Computed values

Experiment gives Fe3O4 (magnetite, Fd-3m) a Young's modulus of 230.3 GPa (298 K, average value). Experiment gives Fe3O4 (magnetite, inverse spinel, Fd-3m) a shear modulus of 60.3 GPa (single crystal, VRH average from single-crystal constants, GHz ultrasonic interferometry). Calculations on Fe3O4 (ferrosoferric oxide) (P2/m, monoclinic) with r2SCAN+U yield a modulus of elasticity in shear of 61 GPa and a Young's modulus (Y) of 164 GPa.
Calculations on B10 Be1 C4 (001) (C2, monoclinic) with DFT (r2SCAN) (remark: may be polar) yield a specific surface energy of 2.37 J/m².
Calculations on Co1 Ni5 Si3 (Pnma, orthorhombic) with DFT (r2SCAN) yield a volume of 10.6 Å^3/atom.
Calculations on Ge3 Mo1 Sr3 V2 (Pmma, orthorhombic) with DFT (r2SCAN) yield a volume of 23.6 Å^3/atom.
With r2SCAN+U, we obtain for Au1 Cr1 Cu1 O5 (Cmc21, orthorhombic) a net magnetic moment μ of 0.00 Bohr magnetons per atom.
With r2SCAN+rVV10, we obtain for F1 Se2 Y1 (C2, monoclinic) a calculated density of 4.78 g cm⁻³, an energy above the convex hull of competing phases of 49 meV atom⁻¹ and a cohesive energy per atom of 5.05 eV/atom.
Calculations on HfMnZn2 (P3m1) with DFT (r2SCAN) yield a volume of 15.8 Å^3/atom.
With DFT (r2SCAN), we obtain for B2 La1 Ni8 Sr1 (P6/mmm, hexagonal) a modulus of elasticity in shear of 72 GPa and a Young's modulus (Y) of 186 GPa.